Within DFT (LDA), wurtzite ZnO with 33.3% Mg on the cation sublattice ((0001) film at +2% biaxial strain, one quasi-random Zn32Mg16O48 cell, uniform polarization reversal through the layered hexagonal structure) (remark: the same calculation in r2SCAN+rVV10 missed its lab check; real films switch at far lower fields) is found to have an E$_{c}$ (intrinsic, max. path slope, forward) of 14.8 MV/cm and an intrinsic coercive field from the maximum slope of the switching path, backward of 14.8 MV/cm. a Pca2_1 Hf$_{0.5}$Zr$_{0.5}$O$_{2}$ (111) slab in vacuum (2 cation layers) (polar axis c, Hf and Zr in alternate planes, with 4 H2O taken up on each face and 1 × (H⁺ taken off on the positive face and H⁺ added on the negative face) per 45 Å² cell) was studied in r2SCAN+rVV10 (remark: not checked against measurements), where its average bond length of OH coordinated to 2 cations on the positively polarized surface equals 2.19 Å, its mean q$_{Bader}$ of OH bound to 2 cations (P+ surface) equals -0.70 e, its average bond length of H$_{2}$O coordinated to 1 cation on the positively polarized surface equals 2.30 Å and its average QTAIM charge of H$_{2}$O with 1 cation neighbor at the surface with positive polarization charge equals -0.01 e. Within rev-vdW-DF2//r2SCAN+rVV10, (cyclopentadienyl)tris(dimethylamido)hafnium adsorbed on a full inhibitor layer of benzotriazole (bound by benzotriazole → C6H5N3*; 1.9 per nm²), less one molecule per cell, on bare Ru(0001) (1.57 nm² cell) (remark: not checked against measurements) is found to have a molecular adsorption energy (negative if bound) of -1.17 eV. Within a collision-limit estimate on CCSD(T)//PBE0-D3(BJ), the gas-phase reaction Hf(NMe2)3(NEt2) → Hf(NMe2)3 + NEt2 (remark: not checked against measurements) is found to have an upper bound on log10(k∞/s⁻¹) at 200 °C of -24.0, an upper bound on log10(k∞/s⁻¹) at 300 °C of -16.3 and an upper bound on log10(k∞/s⁻¹) at 400 °C of -10.9. Within PBE0-D3(BJ), the gas-phase reaction HfCl3Br → HfCl2Br + Cl (remark: not checked against measurements) is found to have a bond dissociation energy at 298 K (as an enthalpy) of 499.3 kJ mol⁻¹ and a ΔS$_{rxn}$ at 298 K and 1 bar of 142 J/(mol K). Within DFT-r2SCAN, Zn dissolved in zirconium(III) nitride [Fm$\bar{3}$m] (rich limits set by the pure elements or spontaneous vacancies, ignoring other compounds) (remark: this method missed its lab check) is found to have a Q (V_N mechanism, equilibrium, Zr-rich, from the most stable site) of 2.96 eV and an activation energy for N-vacancy-mediated diffusion at equilibrium under N-rich conditions, referenced to the most stable site of 9.48 eV. Within PBEsol ΔSCF on r2SCAN+rVV10 geometries, a C atom (in C4F3; bonded to 2 C, and to Si and Ti of the surface) of reacted hexafluorobutadiene (split into C4F3 (on Si and Ti) and 3 × F (on Ti)) on pristine (001) facet of C54-type TiSi$_{2}$ (coverage 0.64 per nm²) (remark: its lab check passed, but had no case like this; the thin slab distorts; the surface is metastable, as it has a lower form; other products may be lower) is found to have a C 1s core-electron binding energy (CEBE) from E$_{F}$ on a scale anchored to one measured line of 283.78 eV. an isolated neutral Mo–W atom pair (lowest electronic state found, spin-unrestricted) was studied in scalar-relativistic r2SCAN, where its S² expectation value at an internuclear distance of 0.8 Å equals 0.78, its S² expectation value at an internuclear distance of 0.9 Å equals 0.49, its S² expectation value at an internuclear distance of 1 Å equals 0.40, its S² expectation value at an internuclear distance of 1.1 Å equals 0.41, its S² expectation value at an internuclear distance of 1.2 Å equals 0.42 and its S² expectation value at an internuclear distance of 1.3 Å equals 0.39. a single Sn adatom on bare Si(100), with buckled dimers (p(2×2)) (unreacted with the surface) was studied in HSE06+D3(BJ)//r2SCAN+rVV10 (remark: the same calculation in r2SCAN+rVV10 missed its lab check; may include a change of the surface itself; the program warned about an electronic state), where its adatom binding energy E$_{b}$, free-atom reference (positive = bound) equals 3.47 eV. the gas-phase dissociative ionization e⁻ + InMe2(hfac) → InMe(hfac)⁺ + CH3 + 2 e⁻ (hfac: hexafluoroacetylacetonato) was studied in r2SCAN-D4//ωB97X-D3(BJ) (remark: not checked against measurements), where its thermochemical onset at 0 K equals 9.30 eV. Sn-doped monoclinic HfO$_{2}$ (P21/c) with 3.12% of cation sites doped and uncompensated O vacancies on 1.56% of O sites (stress-free, one quasi-random Hf31SnO63 cell) was studied in DFT-PBEsol (remark: not checked against measurements), where its short lattice constant of the pseudocubic cell equals 5.085 Å, its middle pseudocubic lattice parameter equals 5.186 Å and its length of the longest pseudocubic cell edge equals 5.269 Å. an adatom of Se on free-standing monolayer WSe2 (2H) under 2% biaxial compression was studied in r2SCAN+rVV10 (remark: not checked against measurements), where its binding energy of the free neutral atom to the sheet (positive if bound) equals 1.25 eV. Within HSE06 (relaxed in HSE06), interstitial O in amorphous Ga-Zn-O with an Ga/Zn atomic ratio of 1/5 (at a site where it rests at charge 0 as a peroxide ion, with O bonded to Zn at 2.01 Å, Zn at 2.05 Å, Zn at 2.08 Å, and O bonded to Zn at 2.00 Å, Zn at 2.14 Å, Fermi level at the conduction band minimum, against ½O2) (remark: a learned potential made the glass; not checked against measurements, and a related check on crystals missed; one site in one model; includes a lasting rearrangement of the glass) is found to have an E^f (q = -2) of -1.58 eV. A Zn atom (neighbours O at 1.96, 1.99, 2.01 and 2.04 Å; nearest metal Zn at 2.69 Å; 4.57 Å from the defect) at an O vacancy (charge +1; the missing O was bonded to 1 Ga and 2 Zn; nearest metals Zn at 1.4 Å, Ga at 1.8 Å, Zn at 3.0 Å, Zn at 3.3 Å and Ga at 3.4 Å) in amorphous gallium-zinc oxide (1:2 Ga:Zn) was studied in LAK on r2SCAN geometries (remark: not checked against measurements; a learned potential made the glass; the isotropic part lacks core polarization; this form is never the stable one in HSE06), where its ⁶⁷Zn isotropic hyperfine parameter A$_{iso}$ equals 20.3 MHz, its principal ⁶⁷Zn HFCC (smallest in magnitude) equals 19.5 MHz, its ⁶⁷Zn hyperfine principal value (intermediate in magnitude) equals 19.7 MHz and its principal ⁶⁷Zn hyperfine coupling constant of largest magnitude equals 21.5 MHz. Within HSE06 on r2SCAN geometries, an In atom (neighbours O at 2.10, 2.17, 2.24, 2.24, 2.25 and 2.40 Å; nearest metal Ga at 3.06 Å; 4.6 Å from the defect) at an O vacancy (charge +1; the missing O was bonded to 3 In and 1 Ga; nearest metals Ga at 1.8 Å, In at 2.3 Å, In at 2.6 Å, In at 2.7 Å and In at 3.7 Å) in amorphous In-Ga-Zn-O (In:Ga:Zn = 3:2:1) (remark: a learned potential made the glass; this form is never the stable one in HSE06) is found to have a s-like net spin within the atom's PAW radius of 0.003 electrons, a p-orbital spin population in the atom's PAW sphere of 0.001 electrons and a n$_{d}$↑ − n$_{d}$↓ in the atom's PAW sphere of 0.000 electrons. one Sb atom on suspended single-layer 1H-MoS$_{2}$ with a vacancy cluster of one Mo plus three nearest-neighbour S atoms, cut from the top face (where it lands from above, in a periodic sheet of 77 atoms) was studied in HSE06+rVV10 on r2SCAN+rVV10 geometries, where its ε$_{HOMO}$ relative to E$_{vac}$ on the atom's side equals -6.01 eV and its energy of the lowest unoccupied state referenced to the atom-side vacuum level equals -5.05 eV.